With DFT (r2SCAN), we obtain for MoCoPt6 in C2/m a magnitude of e²qQ/h at the Co site of 34.2 MHz and a max. NQR freq. (Co) of 7.23 MHz.
Calculations on Ca1 La1 N1 O1 in P4/mmm, #123 with DFT (r2SCAN) yield a magnitude of e²qQ/h at the La site of 48.3 MHz, a max. NQR freq. (La) of 10.4 MHz, a Vzz at the O nucleus of -3.25 ×10²¹ V/m², an O-site field-gradient asymmetry parameter of 0.00, a magnitude of e²qQ/h at the O site of 2.01 MHz and a max. NQR freq. (O) of 0.604 MHz.
Calculations on Ba2 Mn1 Sc1 Se5 in Cmc21, #36 with r2SCAN+rVV10 yield a magnitude of e²qQ/h at the Sc site of 7.58 MHz and a max. NQR freq. (Sc) of 1.52 MHz.
With r2SCAN+U, we obtain for Cu1 Lu2 O14 Po2 S2 in P-1, #2 a magnitude of e²qQ/h at the S site of 1.97 MHz and a max. NQR freq. (S) of 0.991 MHz.
With r2SCAN+rVV10, we obtain for Rb2CaPbCl6 in P21/c a magnitude of e²qQ/h at the Ca site of 0.318 MHz, a max. NQR freq. (Ca) of 0.066 MHz, a Vzz at the Pb nucleus of -1.83 ×10²¹ V/m² and a Pb-site field-gradient asymmetry parameter of 0.99.
With DFT (r2SCAN), we obtain for Al1 Au3 Sn4 Sr2 in P-4m2, #115 a magnitude of e²qQ/h at the Al site of 7.04 MHz and a max. NQR freq. (Al) of 2.11 MHz.
Calculations on H2 Lu1 N1 O5 in P21, #4 with r2SCAN+rVV10 yield a magnitude of e²qQ/h at the N site of 0.475 MHz and a max. NQR freq. (N) of 0.448 MHz.
Calculations on Hf2ZrInB in P4/mmm with DFT (r2SCAN) yield a magnitude of e²qQ/h at the Zr site of 107 MHz, a max. NQR freq. (Zr) of 32.0 MHz, a Vzz at the In nucleus of 1.03 ×10²¹ V/m², an In-site field-gradient asymmetry parameter of 0.00, a magnitude of e²qQ/h at the In site of 19.3 MHz and a max. NQR freq. (In) of 3.22 MHz.
Calculations on Al1 In1 Y6 in P4/mmm, #123 with DFT (r2SCAN) yield a magnitude of e²qQ/h at the Al site of 0.673 MHz and a max. NQR freq. (Al) of 0.202 MHz.
Calculations on Na1 Ni4 S2 in Cmmm, #65 with DFT (r2SCAN) yield a magnitude of e²qQ/h at the S site of 1.77 MHz and a max. NQR freq. (S) of 0.886 MHz.
With r2SCAN+rVV10, we obtain for C16H12BrMnN2O3S in P-1, #2 a magnitude of e²qQ/h at the S site of 39.1 MHz, a max. NQR freq. (S) of 21.5 MHz, a Vzz at the Br nucleus of 32.4 ×10²¹ V/m², a Br-site field-gradient asymmetry parameter of 0.05, a magnitude of e²qQ/h at the Br site of 242 MHz and a max. NQR freq. (Br) of 121 MHz.
Calculations on Ca1 F8 Li2 Mo1 in I-4, #82 with r2SCAN+U yield a magnitude of e²qQ/h at the Mo site of 0.827 MHz and a max. NQR freq. (Mo) of 0.248 MHz.
With r2SCAN+rVV10, we obtain for In2 Mg2 S1 Se4 in P-3m1, #164 a magnitude of e²qQ/h at the In site of 196 MHz, a max. NQR freq. (In) of 32.6 MHz, a Vzz at the S nucleus of -3.75 ×10²¹ V/m², a S-site field-gradient asymmetry parameter of 0.00, a magnitude of e²qQ/h at the S site of 6.29 MHz and a max. NQR freq. (S) of 3.15 MHz.
Calculations on CoSc2IrO8 in Cmmm with r2SCAN+U yield a magnitude of e²qQ/h at the Sc site of 9.92 MHz and a max. NQR freq. (Sc) of 2.08 MHz.
With DFT (r2SCAN), we obtain for As3 Ir4 La2 Sb1 in P-4m2, #115 a magnitude of e²qQ/h at the Sb site of 181 MHz and a max. NQR freq. (Sb) of 54.4 MHz.
Calculations on Ca1 La1 Ru1 Y2 in P4/mmm, #123 with DFT (r2SCAN) yield a magnitude of e²qQ/h at the La site of 8.39 MHz, a max. NQR freq. (La) of 1.80 MHz, a Vzz at the Y nucleus of -10.4 ×10²¹ V/m², an Y-site field-gradient asymmetry parameter of 0.10, a Vzz at the Ru nucleus of 1.15 ×10²¹ V/m² and a Ru-site field-gradient asymmetry parameter of 0.00.